Simulation summary

Task: estimate the r²SCAN+rVV10 result for a single Al adatom on Cu(100) under 1.5% of biaxial compression.
Answer: closest Cu separation at the energetically most favourable adsorption site 2.41 angstrom, adatom height at the lowest-energy site, relative to the outermost atom of the clean surface 1.65 angstrom, Bader partial charge at the energetically preferred site 0.99 e and Hirshfeld spin moment (absolute value) of the adsorbed atom at its global-minimum adsorption site 0.00 μB